Calculated properties

r²SCAN predicts that Mn6AlSi in P4/mmm has a resistivity–mean free path product along the worst axis of 55.8 ×10⁻¹⁶ Ω m² and a degree of spin polarization of the current of 2 %.
r²SCAN predicts that Mg2Pd3As2 in No. 12 has a resistivity–mean free path product along the worst axis of 26.8 ×10⁻¹⁶ Ω m².
r²SCAN gives Sc4MgIr5 in P4/mmm a resistivity–mean free path product along the worst axis of 17.5 ×10⁻¹⁶ Ω m².
r²SCAN predicts that WPt3 in No. 59 has a resistivity–mean free path product along the worst axis of 41.7 ×10⁻¹⁶ Ω m².
r²SCAN predicts that NbMn3B2 in No. 191 has a resistivity–mean free path product along the worst axis of 15.2 ×10⁻¹⁶ Ω m² and a degree of spin polarization of the current of 30 %.
r²SCAN gives Y2MnRu3 in No. 166 a resistivity–mean free path product along the worst axis of 34.7 ×10⁻¹⁶ Ω m² and a degree of spin polarization of the current of 18 %.
r²SCAN gives Eu2OCl3 in No. 12 a resistivity–mean free path product along the worst axis of 405 ×10⁻¹⁶ Ω m² and a degree of spin polarization of the current of 100 %.
r²SCAN predicts that Y3IrCu3 in No. 12 has a resistivity–mean free path product along the worst axis of 28.8 ×10⁻¹⁶ Ω m².
r²SCAN gives SrRhGe2Si in I4mm a resistivity–mean free path product along the worst axis of 20.1 ×10⁻¹⁶ Ω m².
r²SCAN predicts that MnRh3Al2 in P4/mmm has a resistivity–mean free path product along the worst axis of 48.1 ×10⁻¹⁶ Ω m².
r²SCAN predicts that Y2Ru3Al in R-3m has a resistivity–mean free path product along the worst axis of 13.7 ×10⁻¹⁶ Ω m² and a degree of spin polarization of the current of -1 %.
r²SCAN gives Zr2Ag3In3 in No. 47 a resistivity–mean free path product along the worst axis of 18.9 ×10⁻¹⁶ Ω m².
r²SCAN gives Pd2AuGa in No. 69 a resistivity–mean free path product along the worst axis of 48.8 ×10⁻¹⁶ Ω m².
r²SCAN predicts that Hf6NiBi2 in No. 189 has a resistivity–mean free path product along the worst axis of 79.2 ×10⁻¹⁶ Ω m².
r²SCAN gives FeCo4Ni4 in I4/mmm a resistivity–mean free path product along the worst axis of 8.11 ×10⁻¹⁶ Ω m² and a degree of spin polarization of the current of 72 %.
r²SCAN gives V4AlC2As in No. 187 a resistivity–mean free path product along the worst axis of 71.2 ×10⁻¹⁶ Ω m².